{"formula": "bare Ti(0001)", "case": "ordered monolayer of the amine C8H19N (R-NH2 → RNH2*, R = octyl), 4.49 molecules per nm², 1 per cell", "xc": "rev-vdW-DF2", "remark": "this kind of calculation missed its lab check; r2SCAN+rVV10's magnetism here may be an artefact; such changes were mostly too negative; without spin, though the layer may be magnetic", "change in work function on coating [eV]": -2.71}
{"formula": "gaseous BMeI2", "case": "name: diiodo(methyl)borane", "xc": "binary-encounter-Bethe (BEB) theory on Hartree-Fock orbitals with an ωB97M-V threshold", "remark": "this method missed its lab check", "peak total electron-impact ionization cross section [Å²]": 14.9}
{"formula": "Si0.5Ge0.5(100)-(2×1), with one Cl on each dimer atom", "case": "etch step (*Ge)SiCl3 + H(g) → *Ge• + SiHCl3(g) (H• breaking the last Si-Ge back bond, from the Si side; once the site has reacted with 2 Cl2), at a site with one Si that starts bonded to Cl at 2.07, Cl at 2.07, Cl at 2.08, Cl at 2.69 and Ge at 2.55 Å, whose 2.55 Å bond breaks, 1.22 nm² cell", "xc": "r²SCAN+rVV10", "remark": "not checked against measurements; includes the strain of a crowded layer; one random arrangement of the alloy", "adsorption energy before reaction (negative if bound) [eV]": -0.06, "reaction energy (from the separated reactants to the separated products, at the best site found) [eV]": -3.65}
{"formula": "In at the coincidence interface of Cu(111) with Ti(0001)", "case": "one solute atom per 0.66 nm², matched at 4:3 surface cells, rotated by 30°, Ti strained by -0.6% and -0.6%", "xc": "r2SCAN", "remark": "this method missed its lab check; an idealized interface, with no sites tried inside the Ti; the conductor would break within itself first", "Rice-Wang change in the work of separation per solute atom (negative if embrittling) (solute on the Ti fracture surface) [eV]": -0.87, "change in the work of separation per area (solute on the Ti fracture surface) [J/m²]": -0.21}
{"formula": "α-AlF3(11-20)", "case": "ligand transfer F* + AlCl(CH3)2 → Cl* + AlF(CH3)2, which hands Cl to a top Al atom (originally bonded to 5 F), 1.39 nm² cell", "xc": "r²SCAN+rVV10", "remark": "not checked against measurements", "energy of the most strongly bound state found (relative to the separated reactants) [eV]": -2.51, "reaction energy (from the most strongly bound state found to the separated products) [eV]": 2.56}
{"formula": "antipolar orthorhombic (Pbca) Hf0.5Zr0.5O2 with Tm on 12.5% of the cation sites and compensating vacancies on 3.12% of the O sites", "case": "stress-free, one quasi-random Hf14Zr14Tm4O62 cell", "xc": "r²SCAN+rVV10", "remark": "not checked against measurements", "shortest edge of the pseudocubic cell [Å]": 5.055, "middle edge of the pseudocubic cell [Å]": 5.119, "longest edge of the pseudocubic cell [Å]": 5.252}
{"formula": "gas-phase reaction Cr(CO)5(CNMe) → Cr(CO)5 + CNMe", "case": "CNMe: methyl isocyanide", "xc": "a collision-limit estimate on r²SCAN-D4//PBE0-D3(BJ)", "remark": "not checked against measurements", "log10 of an upper bound on the high-pressure rate constant in s⁻¹ (200 °C)": -4.0, "log10 of an upper bound on the high-pressure rate constant in s⁻¹ (300 °C)": -0.1, "log10 of an upper bound on the high-pressure rate constant in s⁻¹ (400 °C)": 2.6}
{"formula": "tetragonal (P42/nmc) ZrO2 with Mg on 3.12% of the cation sites, compensating vacancies on 1.56% of the O sites and uncompensated vacancies on 3.12% of the O sites", "case": "stress-free, one quasi-random Zr31MgO61 cell", "xc": "r2SCAN", "remark": "not checked against measurements", "calculated band gap (counting any defect levels) [eV]": 1.10}
{"formula": "gas-phase reaction Ga(C2H5)(OH)2 + H2O → Ga(OH)3 + C2H6", "xc": "r²SCAN-D4//ωB97X-D3(BJ)", "remark": "the same calculation in ωB97M-V missed its lab check on activation energies", "activation enthalpy at 298 K (from separated reactants, singlet path) [kJ/mol]": 50.3}
{"formula": "GaF3(01-12) (5-fold-coordinated site)", "case": "ligand transfer F* + BCl3 → Cl* + BFCl2, which hands Cl to a top Ga atom (originally bonded to 5 F; already with 2 Cl in place of as many F), surface unit cell of 2.01 nm²", "xc": "r²SCAN+rVV10", "remark": "this method missed its lab check on barriers; a higher saddle may lie on the way; other bonds change too; the saddle covers only a later part of the step", "transition-state energy (relative to the separated reactants) [eV]": 0.75}
{"formula": "aluminium nitride", "case": "Sc on the Al site next to an Al monovacancy (Sc_{Al}–V_{Al}), N↑ − N↓ equivalent to 2 μB at q = -1 and 1 μB at q = -2", "xc": "HSE06", "remark": "such energies were too low in their lab check", "vertical emission energy if radiative (electron capture at charge -1) [eV]": 2.48, "vertical photoionization energy (electron release from charge -2) [eV]": 3.91, "vertical emission energy if radiative (hole capture at charge -2) [eV]": 1.68, "vertical photoionization energy (hole release from charge -1) [eV]": 3.11}
{"formula": "α-quartz silicon(IV) oxide", "case": "Al on the Si site next to a Li interstitial (Al_{Si}–Li_{i}), charge +1, spin 1/2, about C1 symmetry, nucleus: Al with 4 O at 1.67 to 1.82 Å and 1 Li at 2.58 Å, part of the defect, 1.82 Å from the atom with the most spin", "xc": "r²SCAN on HSE06 geometries", "remark": "HSE06, which gave the structure, may spread the hole too far", "quadrupole coupling eQVzz/h of ²⁷Al [MHz]": -11.3, "net spin on the atom (in its Voronoi cell) [electrons]": -0.009}
{"formula": "elemental silicon", "case": "substitutional Sb dopant next to a substitutional Te dopant (Sb_{Si}–Te_{Si}), most favourable atomic arrangement for each defect charge", "xc": "DD-r²SCAN", "lowest principal value of the elastic dipole (positive if it expands the crystal) (charge +1, Fermi level at the valence band top) [eV]": 12.8, "middle principal value of the elastic dipole (positive if it expands the crystal) (charge +1, Fermi level at the valence band top) [eV]": 12.8, "highest principal value of the elastic dipole (positive if it expands the crystal) (charge +1, Fermi level at the valence band top) [eV]": 19.1}
{"formula": "indium gallium zinc oxide", "sg": "P2/m", "case": "Mg on the Zn site next to an In monovacancy (Mg_{Zn}–V_{In}), ordered cation arrangement, at the In site with 6 O nearest neighbours, mean distance 2.19 Å, net magnetization 2 μB in charge state -1 and 1 μB in charge state -2", "xc": "DD-r²SCAN", "remark": "the same atoms are lower as another defect; such values missed their lab check", "vertical emission energy if radiative (electron capture at charge -1) [eV]": 0.78, "vertical photoionization energy (electron release from charge -2) [eV]": 3.26, "vertical emission energy if radiative (hole capture at charge -2) [eV]": 0.83, "vertical photoionization energy (hole release from charge -1) [eV]": 3.30}
{"formula": "subsurface interstitial H under the Si-terminated TaSi2(10-12) surface", "case": "the most weakly bound atom of an adsorbed layer of 9.8 H atoms/nm² (10 per cell), with the others left on the surface, most stable site 2.15 to 4.3 Å deep", "xc": "r²SCAN+rVV10 on rescaled rev-vdW-DF2 geometries", "remark": "the same calculation in rev-vdW-DF2 missed its lab check on pure metals; reference state: metastable, as a structure with another adatom moved lies lower", "energy relative to H on the surface [eV]": 0.93}
{"formula": "interstitial-type O defect near the interface of a monoclinic HfO2(001) layer on non-crystalline SiO2", "case": "5.1 Å into the monoclinic HfO2 from interface 2, bonded to 3 Hf + 1 O at charge +2, bonded to 3 Hf at charge -2", "xc": "HSE06", "remark": "one site in one model", "net spin moment (charge state +2) [μB]": 0.00, "length of the O atom's shortest bond, to O (charge state +2) [Å]": 1.453, "intrinsic atomic orbital (IAO) charge of the O atom (charge state +2) [e]": -0.41}
{"formula": "CuCl(s)", "sg": "F-43m", "case": "etch reaction CuCl(s) + iPrOH(g) → Cu(OiPr)(g) + HCl(g)", "xc": "RPBE//r²SCAN+rVV10", "remark": "only r2SCAN+rVV10 has a lab check's verdict", "overall reaction energy per atom removed [eV]": 2.58}
{"formula": "an extra Na atom in amorphous Ta2N", "case": "relaxed from the largest voids, mean over sites", "xc": "PBEsol on r²SCAN geometries", "remark": "the same calculation in r2SCAN missed its lab check; a learned potential made the glass; the glass settled further at some sites; a lower path may be missing; an estimate, as the glass settled further at some sites; single hops understate the barrier to diffusion", "solution energy at the easiest hop's saddle (against bulk Na) [eV]": 4.23}
{"formula": "initially clean monoclinic WO3(001) with 0.9 O per nm² each replaced by 2 F", "case": "reaction O(surface) + F2(g) → 2 F(surface) + 1/2 O2(g), surface unit cell of 1.08 nm²", "xc": "HSE06//r²SCAN+rVV10", "remark": "not checked against measurements", "mean reaction energy (from zero up to this coverage) [eV]": -3.81}
{"formula": "amorphous SiOC (9 at.% C, no H, modeled as Si42C10O64)", "case": "reaction Si-C + H2S → Si-SH + H-C of one molecule with one Si-C bond, r(Si–C) = 1.97 Å, one bond chosen for a low product energy, attacked SiO_3C_1, leaving CSi_4, angles to the bond 100°, 110°, 111°", "xc": "r²SCAN+rVV10", "remark": "not checked against measurements; the glass is a bond-switching model", "energy of the molecule beside the bond before it reacts (relative to the free gas and the empty glass) [eV]": -0.45}
{"formula": "fluorite calcium difluoride", "case": "F self-interstitial next to a H interstitial (F_{i}–H_{i}), charge 0, C3v symmetry, local vibrational mode: the highest of 4, mainly a stretch of F-H", "xc": "HSE06 at r²SCAN's lattice", "remark": "rough, as the stretch pulls hard on its neighbours", "harmonic wavenumber [cm-1]": 2688}
{"formula": "the reaction Rh(CH2CHCHCH2)(Cp)* → Rh(CH2CHCHCH)(Cp)* + H* on Rh(111) precovered with 12.7 H per nm²", "case": "1.57 nm² cell", "xc": "harmonic transition-state theory on optB88-vdW//rev-vdW-DF2", "remark": "the same calculation in rev-vdW-DF2 missed its lab check on clean surfaces' barriers; may be too fast, as any rise to the separated fragments isn't counted", "log10 of the reaction probability per collision from the gas (300 °C, if the layer doesn't block it)": 0.0}
{"formula": "reaction Si3H8* → SiH3SiH2* + SiH3* on Si-terminated tetragonal MoSi2(112) precovered with 3.6 (Cp) per nm²", "case": "1.65 nm² surface supercell", "xc": "harmonic transition-state theory on optB88-vdW//rev-vdW-DF2", "remark": "the same calculation in rev-vdW-DF2 missed its lab check on clean surfaces' barriers; the barrier may be too high, as the path starts above the reactants' lowest state; the layer rearranges into a higher form than its reference, and a lower one may exist; the search may have missed a lower arrangement of the layer", "log10 of the forward rate constant in s⁻¹ (200 °C)": -6.9, "log10 of the forward rate constant in s⁻¹ (300 °C)": -3.8, "log10 of the forward rate constant in s⁻¹ (400 °C)": -1.5, "log10 of the reaction probability per collision from the gas (300 °C, if the layer doesn't block it)": -16.1}
{"formula": "hexagonal lanthanum(III) oxide", "case": "Mn on the La site (Mn_{La}), charge +2, spin 1, about C3v symmetry, nucleus: La with 7 O at 2.32 to 2.85 Å, 3.43 Å from the atom with the most spin, mean of 3 alike", "xc": "PBEsol on HSE06 geometries", "remark": "hardly checked against measurements for such a metal; the isotropic part lacks core polarization", "isotropic ¹³⁹La hyperfine coupling a [MHz]": 22.6, "axial ¹³⁹La hyperfine coupling b (A∥ = a + 2b) [MHz]": 3.31}